{"compound": "monoclinic hafnia", "system": "substitutional W impurity at the Hf site (W_Hf), net spin 2 μB at charge -2 and 1 μB at charge -3, in a metastable form at charge -3", "method": "HISS", "remark": "one charge is never the lowest (negative U); the same atoms are lower as another defect; the host also self-traps holes; such values missed their lab check", "vertical emission energy for radiative hole capture at charge state -3 [eV]": 5.38}